Simulation summary

* monoclinic Sr2ZnPAs (P21/m, monoclinic): DFT-HSE06 minimum atomic pair distance r_min 2.279 Å
* (100) tetragonal RhNiCu2 surface (I-4m2, tetragonal), t_film = 3.6 Å: DFT-PBEsol surface energy per unit area 2.12 J m⁻²
* rhombohedral Ba2SrZn2Ga2 (R-3m, rhombohedral): optB88-vdW (remark: doubtful: it includes the strain energy of another functional's geometry) heat of formation -0.37 eV atom⁻¹
* (100) matlockite-type BaFCl surface (P4/nmm, tetragonal), t_film = 4.4 Å: DFT-r2SCAN surface energy per unit area 0.40 J m⁻²
* elpasolite Cs2NaBiF6 (Fm-3m), neutral Cs vacancy, 30-atom cell: DFT-r2SCAN average displacement of first-nearest-neighbor atoms away from the defect site 0.081 Å, largest host-atom relaxation distance 0.134 Å
* orthorhombic LaTiO3 (Pnma), (100) surface, 11.2 Å film: DFT-HSE06 mean density of states in a window of roughly ±0.2 eV centred on E_F 0.283 states/eV per atom
* monoclinic LiFeSiO4 (Pc, monoclinic): DFT-r2SCAN lattice parameter along the a axis 4.966 Å, lattice parameter b 5.542 Å, lattice constant c 7.758 Å
* orthorhombic Sc5Si2Bi (Fmmm, orthorhombic), Sb replacing Si, site fraction 1/8: rev-vdW-DF2 (remark: doubtful: it includes the strain energy of another functional's geometry) substitutional energy 0.03 eV
* tetragonal BaAgGa3 (I4mm, tetragonal): DFT-PBEsol bulk elastic modulus 57 GPa
* monoclinic Hf3VSe6Te2 (Pm, monoclinic): rVV10 lowest optical-branch frequency at the BZ center (negative for an imaginary mode) 56.10 cm⁻¹
* (100) monoclinic Ti2Te3 surface (C2/m, monoclinic), t_film = 18.0 Å: rMS-RPBEl E_vac − E_F 4.22 eV
* monoclinic Fr2AlSb2 (C2/c, monoclinic), neutral Al vacancy, calculated in a cell of 30 atoms: DFT-PBEsol (remark: doubtful: it relaxed to a cell whose proportions differ from the given one's by over 8%) mean density of states in a window of roughly ±0.4 eV centred on E_F 0.514 states/eV per atom
* tetragonal ZrNi2Si2 (I4/mmm, tetragonal), Ag replacing Zr, site fraction 1/5: DFT-r2SCAN mean density of states in a window of roughly ±0.4 eV centred on E_F 0.538 states/eV per atom
* monoclinic NaLa2TlSe3S (Pm, monoclinic): DFT-r2SCAN (remark: doubtful) CBM effective mass 0.79 m0
* (10-10) rhombohedral PdRhSe3 surface (R-3, rhombohedral), t_film = 5.5 Å: DFT-r2SCAN mean density of states in a window of roughly ±0.2 eV centred on E_F 0.562 states/eV per atom
* Cd4S3Te (Pm), neutral S-on-Te antisite, 32-atom cell, from the pure elements: DFT-PBEsol E_form -0.71 eV
* orthorhombic barium titanate, Ru replacing Ti, site fraction 1/6: DFT-PBEsol net spin magnetisation per cell 2 Bohr magnetons, largest local spin magnetic moment μ_spin 1.118 Bohr magnetons
* (101) tetragonal TaW4Mo5 surface (P4/mmm, tetragonal), t_film = 12.4 Å: DFT-HSE06 E_vac − E_F 3.86 eV
* (100) orthorhombic ZrMoGe surface (Pnma, orthorhombic), t_film = 3.5 Å: DFT (LDA) E_vac − E_F 3.72 eV
* orthorhombic Pt4NiCu11 (Fmmm, orthorhombic), neutral Pt-on-Cu antisite defect (site 5 of 5), calculated in a cell of 32 atoms: HSE12s mean density of states in a window of roughly ±0.4 eV centred on E_F 0.319 states/eV per atom
* cubic silver (Ag) (Fm-3m, cubic), substitutional Re, site fraction 1/27: DFT-PBEsol spin polarisation of the electronic states near the Fermi level -22.64 %
* (110) tetragonal Co4Ga3Al surface (P4/mmm, tetragonal), t_film = 4.0 Å: DFT-HSE06 magnetization M 0.83 μ_B/atom
* (11-20) trigonal Co3PdNi2 surface (P3m1, trigonal), t_film = 6.3 Å: DFT-PBEsol E_vac − E_F 4.61 eV
* cubic Y2PdGa (Fm-3m, cubic), Hf replacing Y, site fraction 1/16: DFT-r2SCAN substitutional energy 0.47 eV